Calculated properties

WS2 (tungsten sulfide) (P2_1/c, No. 14), under uniaxial strain of -3% in the [001] direction, other dimensions fixed; DFT (PBEsol); avg. NN distance rNN 2.343 Å; smallest first-neighbour distance of sulfur 2.313 Å
Ga4P2AsSb (Amm2, No. 38), under uniaxial strain of +3% in the [100] direction, other dimensions fixed; DFT (r2SCAN); avg. NN distance rNN 2.441 Å; smallest first-neighbour distance of antimony 2.584 Å; maximum first-shell bond length around antimony 2.586 Å